First-principles data

ωB97M-V//ωB97X-D3(BJ) predicts that the gas-phase fragmentation of the rearranged CoHCl$_{2}$⁺ cation to CoCl$_{2}$⁺ and atomic hydrogen (remark: not checked against measurements) has an energy change on dissociation at 0 K of 3.82 eV.

ωB97M-V//ωB97X-D3(BJ) gives Cl atom loss from gas-phase LaCl$_{2}$(NCO)⁻ to give LaCl(NCO)⁻ (remark: not checked against measurements) an energy change on dissociation at 0 K of 5.45 eV.

ωB97M-V//ωB97X-D3(BJ) gives the gas-phase dissociation TiF4(thf)⁻ → TiF3(thf) + F⁻ (thf: tetrahydrofuran) (remark: not checked against measurements) an energy change on dissociation at 0 K of 3.24 eV.

ωB97M-V//ωB97X-D3(BJ) gives the gas-phase dissociation Ru(MeCp)H⁻ → Ru(MeCp) + H⁻ (remark: not checked against measurements; a ground state's spin is unsure) an energy change on dissociation at 0 K of 2.96 eV.

ωB97M-V//ωB97X-D3(BJ) predicts that gas-phase C–Cl bond cleavage in CCl⁻ yielding C⁻ + Cl (remark: not checked against measurements) has an energy change on dissociation at 0 K of 4.02 eV.

ωB97M-V//ωB97X-D3(BJ) gives the breakup of the free negative ion MnF$_{4}$⁻ into MnF$_{3}$ and F⁻ fragments (remark: not checked against measurements) an energy change on dissociation at 0 K of 4.14 eV.

ωB97M-V//ωB97X-D3(BJ) predicts that the gas-phase dissociation ZrCp2Cl⁻ → ZrCp2 + Cl⁻ (remark: not checked against measurements; a ground state's spin is unsure) has an energy change on dissociation at 0 K of 2.17 eV.

ωB97M-V//ωB97X-D3(BJ) predicts that the gas-phase dissociation Mo(NtBu)2Br2⁺ → Mo(NtBu)2Br⁺ + Br (remark: not checked against measurements) has an energy change on dissociation at 0 K of 2.59 eV.

ωB97M-V//ωB97X-D3(BJ) gives gas-phase NSi$_{2}$H$_{6}$ elimination from SiH$_{2}$(NSi$_{2}$H$_{6}$)⁻ yielding SiH$_{2}$⁻ (remark: not checked against measurements) an energy change on dissociation at 0 K of 4.42 eV.

ωB97M-V//ωB97X-D3(BJ) predicts that the gas-phase dissociation GaMeBr⁺ → GaBr + CH3⁺ (remark: not checked against measurements) has an energy change on dissociation at 0 K of 3.72 eV.

ωB97M-V//ωB97X-D3(BJ) gives the breakup of the free negative ion MnOF$_{2}$⁻ into MnF$_{2}$ and O⁻ fragments (remark: not checked against measurements; the double hybrid and the other functionals disagree) an energy change on dissociation at 0 K of 4.07 eV.

ωB97M-V//ωB97X-D3(BJ) predicts that the gas-phase dissociation IrMe(CO)2⁻ → Ir(CO)2 + CH3⁻ (remark: not checked against measurements) has an energy change on dissociation at 0 K of 3.76 eV.

ωB97M-V//ωB97X-D3(BJ) gives the gas-phase dissociation RhCp(CO)(PF3)⁻ → RhCp(CO)⁻ + PF3 (remark: not checked against measurements) an energy change on dissociation at 0 K of 1.54 eV.

ωB97M-V//ωB97X-D3(BJ) predicts that the gas-phase dissociation RhO(OH)⁻ → RhO + OH⁻ (remark: not checked against measurements) has an energy change on dissociation at 0 K of 3.67 eV.

ωB97M-V//ωB97X-D3(BJ) gives the gas-phase dissociation n-C3F7OCF=CF2⁻ → CF3CF2CFOCFCF2⁻ + F (parent molecule: perfluoro(propyl vinyl ether)) (remark: not checked against measurements) an energy change on dissociation at 0 K of 3.17 eV.

ωB97M-V//ωB97X-D3(BJ) gives the gas-phase dissociation CF3OCF3⁺ → CF3O⁺ (much stretched) + CF3 (parent molecule: bis(trifluoromethyl) ether) (remark: not checked against measurements; DFT may falsely share the charge between the ion's pieces) an energy change on dissociation at 0 K of 4.42 eV.